Computed values

single-silanol-terminated (101) surface of α-cristobalite SiO2 with a hydroxyl density of 4.9 nm⁻², etch step (*O)TiF3 + HF(g) + H2O(g) → *OH + H2O(g) + TiF4(g) (HF breaking the last Ti-O back bond, with H2O as the proton's relay; once the site has reacted with 2 HF; Ti in place of the reacting Si atom; the site also has a dative bond to *OH), in-plane cell area of 1.63 nm² | RPBE//r2SCAN+rVV10 (remark: r2SCAN+rVV10 missed its lab check on barriers; a higher saddle may lie on the way; the saddle covers only a later part of the step; the saddle covers only part of the step) | reverse barrier (from the adsorbed products): 1.63 eV